DFT results

gas-phase reaction Be(OiPr)2 → BeH(OiPr) + Me2CO / ωB97M(2)//PBE0-D3(BJ) (remark: not checked against measurements) / ΔH_298K for the reaction: 180.7 kJ mol⁻¹
the gas-phase reaction CH3CHNC(CH3)NC(CH2)CH3 → CH3CHNCNC(CH2)CH3 + CH3 / CCSD(T)//PBE0-D3(BJ) (remark: not checked against measurements) / ΔH_298K of reaction: 344.6 kJ mol⁻¹
ligand redistribution NbI5(g) + SiH2Cl2(g) → NbClI4(g) + SiH2ClI(g) / PW6B95-D3(BJ)//ωB97X-D3(BJ) (remark: not checked against measurements) / 298 K reaction enthalpy: 12.5 kJ mol⁻¹
gas-phase reaction CH3C(CH2)NC(CH3)NCCH2 → CH3C(CH2)NCCH3 + CH2CN / ωB97M(2)//PBE0-D3(BJ) (remark: not checked against measurements) / ΔH_298K of reaction: 236.2 kJ mol⁻¹
gas-phase reaction Ta(CH3)3Cl2 → Ta(CH3)3Cl + Cl / optB88-vdW//PBE0-D3(BJ) (remark: not checked against measurements) / ΔH_298K of reaction: 431.2 kJ mol⁻¹
gas-phase reaction TiF3 → TiF2 + F / rev-vdW-DF2//PBE0-D3(BJ) / ΔH_298K of reaction: 653.2 kJ mol⁻¹
gas-phase reaction MgH2 + H2O → MgH(OH) + H2 / r2SCAN-D4//PBE0-D3(BJ) (remark: not checked against measurements) / ΔH_298K for the reaction: -112.7 kJ mol⁻¹
gas-phase reaction ZnH(vinyl) → Zn + C2H4 / r2SCAN-D4//PBE0-D3(BJ) (remark: not checked against measurements) / ΔH_298K for the reaction: -13.6 kJ mol⁻¹
gas-phase reaction WO2HI → WO2 + HI / r2SCAN-D4//PBE0-D3(BJ) (remark: not checked against measurements) / ΔH_298K for the reaction: 377.0 kJ mol⁻¹
the gas-phase reaction SiF3(NiPr2) → SiHF3 + iPrN=CMe2 / CCSD(T)//PBE0-D3(BJ) (remark: not checked against measurements) / ΔH_298K for the reaction: 140.6 kJ mol⁻¹
gas-phase reaction Ta(NtBu)Et3 → Ta(NtBu)HEt2 + C2H4 / ωB97M-V//PBE0-D3(BJ) (remark: not checked against measurements) / ΔH_298K for the reaction: 120.5 kJ mol⁻¹ / G(products) − G(reactants) at 298 K and 1 bar: 80 kJ mol⁻¹ / G(products) − G(reactants) at 500 K and 1 bar: 49 kJ mol⁻¹ / G(products) − G(reactants) at 700 K and 1 bar: 19 kJ mol⁻¹
gas-phase oxidative addition Rh(C2H4)2(acac) + HCl → RhH(C2H4)2(acac)Cl, acac: acetylacetonate / PW6B95-D3(BJ)//ωB97X-D3(BJ) (remark: the same calculation in ωB97M-V missed its lab check on transition metals' reaction enthalpies) / 298 K reaction enthalpy: 1.1 kJ mol⁻¹
gas-phase reaction Mg(NEt2)2 + NH3 → Mg(NH2)(NEt2) + HNEt2 / ωB97M(2)//PBE0-D3(BJ) (remark: not checked against measurements) / ΔH_298K for the reaction: 3.7 kJ mol⁻¹
gas-phase reaction Al(CH2CHCH2)(C2H5)2 → AlH(CH2CHCH2)(C2H5) + C2H4 / RPBE//PBE0-D3(BJ) (remark: the same calculation in ωB97M-V missed its lab check) / ΔH_298K of reaction: 91.7 kJ mol⁻¹
gas-phase reaction MoOCl4 + H2 → Mo(O)HCl3 + HCl / CCSD(T)//PBE0-D3(BJ) (remark: not checked against measurements) / ΔH_298K for the reaction: 37.0 kJ mol⁻¹
gas-phase reaction GaI3 + NH3 → GaI2(NH2) + HI / ωB97M(2)//PBE0-D3(BJ) (remark: not checked against measurements) / ΔH_298K for the reaction: 78.3 kJ mol⁻¹